Computed values

a free-standing (011) film of 8 cation layers cut from polar orthorhombic (Pca21) Hf0.5Zr0.5O2 (polar axis c, Hf and Zr in alternate planes, with 1 × (O²⁻ added on the positive face and O²⁻ taken off on the negative face) per 37 Å² cell) was studied in r2SCAN+rVV10 (remark: not checked against measurements; it may have no barrier to the lower form; only metastable), where its mean bond length in cation layer 7 (counted from the polarization's positive face) equals 2.123 Å and its mean bond length in cation layer 8 (counted from the polarization's positive face) equals 2.050 Å.
a free-standing HfO₂ slab (parent phase: polar orthorhombic Pca21, orientation: (101), cation layers: 8) (polar axis ∥ c, biaxial strain ε = -1.5%, uncapped, P+ and P− faces as in the as-cut film) was studied in r2SCAN+rVV10 (remark: not checked against measurements; the film left that phase as it relaxed, and what it became depends on the search), where its mean bond length in cation layer 7 (counted from the polarization's positive face) equals 2.093 Å and its mean bond length in cation layer 8 (counted from the polarization's positive face) equals 2.058 Å.
a free-standing ZrO₂ slab (parent phase: polar orthorhombic Pca21, orientation: (011), cation layers: 8) (polar axis c, with 1 × (O²⁻ added on the positive face and O²⁻ taken off on the negative face) per 38 Å² cell) was studied in r2SCAN+rVV10 (remark: not checked against measurements; it may have no barrier to the lower form; only metastable), where its mean bond length in cation layer 7 (counted from the polarization's positive face) equals 2.132 Å and its mean bond length in cation layer 8 (counted from the polarization's positive face) equals 2.058 Å.